Simulation summary

r2SCAN gives Sr2RhSnO6 in P21/c an electron effective mass along a direction 4° from [001] of 3.1 m_e, an effective mass of conduction electrons along a direction inclined 4° to the reciprocal lattice vector a* of 6.8 m_e and a m_e*[010] of 8.2 m_e.
r²SCAN+rVV10 predicts that AgCu2Se2 in P-3m1 has a reflectance dip wavelength of 640 nm and a reflectivity at the bottom of the spectral dip of 11 %.
r2SCAN gives PdPtCuSn in I-4m2 a Sn 5s PDOS per atom integrated over occupied states of 1.4, a tin 5s band centre (filled states only, Fermi level at zero) of -8.69 eV, a Sn 5p PDOS per atom integrated over occupied states of 2.8 and a tin 5p band centre (filled states only, Fermi level at zero) of -4.70 eV.
r²SCAN+rVV10 gives BaAuSbSe3 in P21/m an elastic tensor component C11 of 43.1 GPa, an elastic tensor component C12 of 31.4 GPa, an elastic tensor component C13 of 30.9 GPa, an elastic tensor component C22 of 84.3 GPa, an elastic tensor component C23 of 27.3 GPa and an elastic tensor component C33 of 77.5 GPa.
r²SCAN+rVV10 predicts that Ba2GaSe4 in P21/c has an average net Bader charge per Ba atom of 1.46 e, an average net Bader charge per Ga atom of 1.07 e and an average net Bader charge per Se atom of -1.00 e.
r²SCAN+rVV10 predicts that C6H12FeN8O8 in P-1 has an energy spacing of the two uppermost valence bands of 0.18 eV.
r²SCAN + spin-orbit coupling predicts that C22H18Br2N2O8 in C2/m has a spin splitting of the valence band of 0.00 meV, a spin-splitting coefficient α_VB of 0.00 eV Å, a conduction band spin-splitting energy of 0.00 meV and a spin-splitting parameter α of the conduction band of 0.00 eV Å.
r2SCAN gives Mg6Ga12Sn in R-3 an unscreened Drude plasma frequency ħω_p of 5.02 eV, a lowest of the three principal unscreened plasma energies of 4.84 eV, a ħω of the lowest plasmon of 13.34 eV, a negative of the ratio of the real to the imaginary part of the permittivity at 633 nm of 0.97, a solar absorptance of an opaque sample of 20 % and a T_lum (film thickness 10 nm) of 12 %.
r²SCAN+rVV10 predicts that the Mössbauer signal from 119Sn nuclei in LiIn2SnBr5 in Cmc21 has a Sn IS vs. CaSnO3 or SnO2 of 4.01 mm/s, a nuclear quadrupole splitting of Sn of 0.49 mm/s, an EFG V_zz (Sn) of -5.79 ×10²¹ V/m² and a η of the EFG at Sn of 0.41.
r²SCAN shifted to the HSE06 gap + spin-orbit coupling predicts that Sc2Ni2BiSb in Pm has an index of refraction for 589 nm light polarized perpendicular to the bc-plane of 4.57, a refractive index n_b at 589 nm of 4.67 and an index of refraction along c at a wavelength of 589 nm of 4.65.
r2SCAN gives Ba2YZn6 in P6/mmm a Ba 5p PDOS per atom integrated over occupied states of 6.0, a barium 5p band centre (filled states only, Fermi level at zero) of -13.60 eV, an Y 4d PDOS per atom integrated over occupied states of 2.4, an yttrium 4d band centre (filled states only, Fermi level at zero) of -1.84 eV, a Zn 3d PDOS per atom integrated over occupied states of 10 and a zinc 3d band centre (filled states only, Fermi level at zero) of -7.32 eV.
r2SCAN predicts that Ca3Ag8 in Im-3m has an incompressibility of 56 GPa.
r²SCAN+rVV10 predicts that AgTeSe3 in C2/m has a nearest-neighbour spacing d(Se–Se) of 2.44 Å, a shortest Ag–Se distance of 2.57 Å and a shortest Te–Se distance of 2.77 Å.
r2SCAN gives Rb2SbClF6 in C2/m an E_f of -2.62 eV atom⁻¹.
r2SCAN predicts that BaS4O13 in C2/c has an average net Bader charge per Ba atom of 1.79 e, an average net Bader charge per S atom of 3.92 e and an average net Bader charge per O atom of -1.34 e.
r2SCAN predicts that Ca2Ge2Si in C2/m has a plasma frequency of 2.08 eV, a root mean square (RMS) electron velocity on the Fermi surface of 4.20 ×10⁵ m/s, a product of resistivity and mean free path of 52.7 ×10⁻¹⁶ Ω m², a smallest intraband plasma frequency of 1.64 eV, a largest principal plasma frequency of 2.68 eV and a ρ × λ (best axis) of 35.6 ×10⁻¹⁶ Ω m².
r²SCAN+U gives CoFe3Sb2(PO4)6 in R3 an average net Bader charge per Co atom of 1.83 e, an average net Bader charge per Fe atom of 2.08 e, an average net Bader charge per Sb atom of 2.10 e, an average net Bader charge per P atom of 3.89 e and an average net Bader charge per O atom of -1.48 e.
As measured, NaMnFe2(PO4)3 (C2/c) has a refractive index of 1.782 (alluaudite, at 589 nm, least principal value, natural sample, Fe/Mn = 2.29). r²SCAN+U shifted to the HSE06 gap gives alluaudite-type NaMnFe2(PO4)3 a n_∞ of 1.80, an ε_∞ of 3.23, a 589 nm refractive index of 1.86, an optical anisotropy Δn in the long-wavelength limit of 0.072, an optical anisotropy Δn (589 nm) of 0.113 and an energy at which direct absorption first reaches 1 per micrometre of 2.76 eV.
r2SCAN gives π-phase Mg3FeAl9Si5 an incompressibility of 90 GPa.
r²SCAN+rVV10 gives BaCaTe2 in Pmmn a modulus of elasticity in shear of 21.4 GPa, a Young's modulus E of 53.6 GPa, a lateral contraction ratio ν of 0.25, a theoretical density of 4.78 g/cc, a bulk modulus of 36.3 GPa and a universal anisotropy of 1.1.
r2SCAN predicts that LaIr3 in R-3m (remark: metallic, and in good metals electrons carry most of the heat) has a Pugh's ratio B/G of 4.40, a v_l of 4.01 km s⁻¹, a shear wave velocity of 1.67 km s⁻¹, a v_m of 1.89 km s⁻¹, a θ_Debye of 213 K and a κ_ph,min of 0.58 W m-1 K-1.
r2SCAN predicts that Ba11In6O3 in I4/mcm has a N_5d(E_F) of Ba in states/(eV·Ba atom) of 0.49, a N_5s(E_F) of In in states/(eV·In atom) of 0.023, a N_5p(E_F) of In in states/(eV·In atom) of 1.10 and a N_2p(E_F) of O in states/(eV·O atom) of 0.011.
HSE06 gives PbC12N4H10Cl2 in P-1 a calculated direct band gap of 2.85 eV, a calculated band-gap energy (incl. SOC) of 2.78 eV and a calculated minimum vertical band gap in the presence of SOC of 2.82 eV.
r²SCAN+rVV10 predicts that C6H6NO5P in Fdd2 has a hole effective mass along c of 27 m_e, a hole effective mass along b of 28 m_e and an effective hole mass parallel to a of 29 m_e.
r2SCAN gives Ra3Ir(CN)3 in P63/m a mean atoms-in-molecules (AIM) basin volume for Ra of 32.1 Å³, a mean atoms-in-molecules (AIM) basin volume for Ir of 31.8 Å³, a mean atoms-in-molecules (AIM) basin volume for C of 10.6 Å³ and a mean atoms-in-molecules (AIM) basin volume for N of 20.9 Å³.
r2SCAN predicts that TlPu2F8 in C2/m has an E_f of -3.69 eV atom⁻¹.
r2SCAN predicts that Y6In2Ga in P-62m has a plasma frequency of 2.64 eV, a root mean square (RMS) electron velocity on the Fermi surface of 3.60 ×10⁵ m/s, a product of resistivity and mean free path of 27.7 ×10⁻¹⁶ Ω m², a smallest intraband plasma frequency of 1.18 eV, a largest principal plasma frequency of 4.26 eV and a ρ × λ (best axis) of 11.0 ×10⁻¹⁶ Ω m².
Experiment gives Sb2Te3 (R-3m) an electronic permittivity of 51 (in the basal plane, 300 K, infrared reflectance). Experiment gives Sb2Te3 (trigonal, R-3m) a refractive index of 9. r²SCAN shifted to the HSE06 gap + spin-orbit coupling predicts that Sb2Te3 in C2/m has a n_∞ of 5.46, an ε_∞ of 29.8, a 589 nm refractive index of 4.70, an optical anisotropy Δn in the long-wavelength limit of 1.662, an optical anisotropy Δn (589 nm) of 2.690 and an energy at which direct absorption first reaches 1 per micrometre of 0.50 eV.
r2SCAN gives chalcopyrite ZnSiP2 in I-42d an EFG V_zz (Zn) of 1.27 ×10²¹ V/m², a η of the EFG at Zn of 0.00, an unsigned quadrupole coupling constant (QCC) of Zn of 3.74 MHz, a position of the highest-frequency peak in the zinc NQR spectrum of 1.12 MHz, an EFG V_zz (Si) of -0.062 ×10²¹ V/m² and a η of the EFG at Si of 0.00.
r2SCAN predicts that Hf3NbAl8 in R3m has an E_f of -0.47 eV atom⁻¹.
r²SCAN+U predicts that AlVMoO6 in P42nm has a magnetic moment per atom of 0.00 μB per atom.
r2SCAN gives Pr2Nb2O7Cl2 in C2/m a volume per atom of 14.9 Å³/atom.